Computed values

When BiAlO3 in Amm2 is calculated with SevenNet-l3i5+D3(BJ) (machine-learned potential), the volume is 11.1 A^3/atom.